{"formula": "scandium aluminum silver selenide Sc3Al2AgSe8", "sg": "R3m, no. 160", "xc": "r²SCAN", "lowest optical phonon frequency at Γ (imaginary shown as negative) [cm-1]": 50.10}
{"formula": "Rb2AsBr5", "sg": "I4mm, no. 107", "xc": "PBEsol", "lowest optical phonon frequency at Γ (imaginary shown as negative) [cm-1]": 17.90, "mean clamped-ion dielectric constant": 3.603, "n∞ (orientational average)": 1.898, "birefringence (ne − no)": -0.211}
{"formula": "hafnium tin telluride HfSn2Te6", "sg": "P-3m1, no. 164", "xc": "r²SCAN+D3(BJ)", "lowest optical phonon frequency at Γ (imaginary shown as negative) [cm-1]": 14.47}
{"formula": "LaSc2NC2", "sg": "P-3m1, no. 164", "xc": "MACE-MPA-0 (machine-learned potential)", "lowest optical phonon frequency at Γ (imaginary shown as negative) [cm-1]": 63.70}
{"formula": "Nb2AlMo", "sg": "P4/mmm", "xc": "MACE-MPA-0 (machine-learned potential)", "lowest optical phonon frequency at Γ (imaginary shown as negative) [cm-1]": 121.9}
{"formula": "TiSi", "sg": "P4/mmm", "xc": "GAM", "lowest optical phonon frequency at Γ (imaginary shown as negative) [cm-1]": 314.9}
{"formula": "K2SeCl4", "sg": "I4/mmm, no. 139", "case": "on the lattice of K2TeCl4", "xc": "r²SCAN", "lowest optical phonon frequency at Γ (imaginary shown as negative) [cm-1]": 55.33}
{"formula": "intermetallic Lu2PdAg", "sg": "P4/mmm, no. 123", "xc": "PBEsol", "lowest optical phonon frequency at Γ (imaginary shown as negative) [cm-1]": 70.33}
{"formula": "intermetallic TaNi5", "sg": "P-62m, no. 189", "case": "-4.5% uniaxial strain along [0001]", "xc": "HSE06", "lowest optical phonon frequency at Γ (imaginary shown as negative) [cm-1]": 146.2}
{"formula": "intermetallic Zr2Al", "sg": "P-62m, no. 189", "xc": "r²SCAN", "lowest optical phonon frequency at Γ (imaginary shown as negative) [cm-1]": 140.0}
{"formula": "B3AlN3As", "sg": "Cm, no. 8", "xc": "MACE-MPA-0 (machine-learned potential)", "lowest optical phonon frequency at Γ (imaginary shown as negative) [cm-1]": 184.9}
{"formula": "indium gold antimonide InAu2Sb", "sg": "Pm, no. 6", "case": "-1.5% uniaxial strain along [010]", "xc": "HSE06", "remark": "doubtful: it relaxed to a cell whose proportions differ from the given one's by over 8%", "lowest optical phonon frequency at Γ (imaginary shown as negative) [cm-1]": 42.74}